Calculated properties

formula & symmetry & case & theory & remark & result & experiment \\
\hline
GeCN2O & Cc & - & DFT (r2SCAN) & - & directionally averaged hole effective mass (harmonic mean) 2.342 m0 & - \\
TaRu3 & Pm-3m & (111) surface, 8.9 Å film & WC & - & electron work function 4.8 eV & - \\
CuGaS2 & Cm & under -1% of biaxial strain in the (10-10) plane & DFT (PBEsol) & - & electronic density of states near the Fermi level (within about 0.4 eV) 0.176 states/eV per atom & - \\
C15 HfZn$_{2}$ & - & neutral B in an interstitial position, supercell size: 24 atoms & DFT (PBEsol) & - & electronic density of states near the Fermi level (within about 0.4 eV) 0.749 states/eV per atom & - \\
PtPdSi$_{2}$ & P2$_{1}$/m & (0 0 1) face, film thickness 6.1 Å & DFT (PBE) & - & theoretical band-gap energy 0.0 eV & - \\
Pd$_{7}$Se$_{2}$ & P2$_{1}$/c & (0 1 0) face, film thickness 8.0 Å & DFT (PBEsol) & - & electronic density of states near the Fermi level (within about 0.2 eV) 0.677 states/eV per atom & - \\
MoSi$_{3}$C$_{4}$ & P3m1 & - & DFT (PBE) & - & lowest optical phonon frequency at Γ (imaginary shown as negative) 115.2 cm-1 & - \\
GaAl$_{2}$As$_{3}$ & P3m1 & (11$\bar{2}$0) face, film thickness 6.0 Å & DFT (r2SCAN) & - & ionization potential (IP) 5.5 eV & - \\
Ta$_{3}$MoS$_{6}$ & R3 & W-on-Ta substitution (site 1 of 3), with 16.7% tungsten & SCAN & - & electronic density of states near the Fermi level (within about 0.4 eV) 0.500 states/eV per atom & - \\
YSc$_{2}$AlN$_{4}$ & R3m & - & MACE-MPA-0 (machine-learned potential) & - & lowest optical phonon frequency at Γ (imaginary shown as negative) 118.2 cm-1 & - \\
Ru$_{5}$Ir & R32 & Pt-on-Ir substitution, substitution level 1/4 & DFT (r2SCAN) & - & electronic density of states near the Fermi level (within about 0.4 eV) 0.822 states/eV per atom & - \\
MoIr & P$\bar{6}$m2 & (11$\bar{2}$0) face, film thickness 9.6 Å & SCAN & doubtful: it includes the strain energy of another functional's geometry & surface energy γ 3.2 J m⁻² & - \\
Sn$_{4}$As$_{3}$ & R$\bar{3}$m & Cd-on-Sn substitution (3-fold site), substitution level 1/16 & DFT (PBE) & doubtful: the average over energy may be far from the value at the Fermi level itself, and can even change the other way & electronic density of states near the Fermi level (within about 0.4 eV) 0.369 states/eV per atom & - \\
Li$_{3}$InGa & R3m & - & RPBE & - & lowest optical phonon frequency at Γ (imaginary shown as negative) 104.2 cm-1 & - \\
In2O3 & Pbca & - & HSEsol & - & theoretical widest band gap in the vicinity of the Fermi level 2.222 eV; theoretical energy gap between occupied and unoccupied states 2.222 eV & In2O3 (Ia-3): optical gap 3.75 eV (direct, undoped) \\
ordered Cd$_{0.5}$Hg$_{0.5}$Se$_{0.5}$Te$_{0.5}$ & R3m & (11$\bar{2}$0) face, film thickness 4.5 Å & HSE06+D3(BJ) & - & theoretical lowest direct band-gap energy E$_{dir}$ 2.251 eV & - \\